Computed values

* the reaction MoO2(acac)2* → MoO2(CH3C(O)CC(CH3)O)(acac)* + H* on Mo(110) precovered with 14.3 Zn per nm², 1.75 nm² cell, acac: acetylacetonate: harmonic transition-state theory on RPBE//rev-vdW-DF2 (remark: may be too fast, as any rise to the separated fragments isn't counted) log₁₀ of the surface reaction probability per collision from the gas phase at 300 °C -26.5
* *IrF6 → *IrF5 + *F on Ir(211) predosed with aluminum to 3.7 atoms nm⁻², cell cross-section 1.09 nm^2: harmonic transition-state theory on rev-vdW-DF2 (remark: this method missed its lab check on clean surfaces' barriers; the surface itself rearranges; may be too fast, as any rise to the separated fragments isn't counted) log₁₀ of the surface reaction probability per collision from the gas phase at 300 °C 0.0
* reaction Rh(acac)(cod)* → Rh(CH3C(O)CHC(CH2)O)(cod)* + H* on Rh(211) precovered with 7.9 O per nm², 1.78 nm² cell, acac: acetylacetonate, cod: 1,5-cyclooctadiene: harmonic transition-state theory on optB88-vdW//rev-vdW-DF2 (remark: the same calculation in rev-vdW-DF2 missed its lab check on clean surfaces' barriers; may be too fast, as any rise to the separated fragments isn't counted) log10 of the reactive sticking coefficient at 300 °C, neglecting site blocking by the layer -1.4
* the reaction BH3* → BH2* + H* on Ru(0001) precovered with 1.3 hfac per nm², 1.59 nm² cell, hfac: hexafluoroacetylacetonate: harmonic transition-state theory on RPBE//rev-vdW-DF2 (remark: any barrier to entering the layer is left out) log10 of the reactive sticking coefficient at 300 °C, neglecting site blocking by the layer 0.0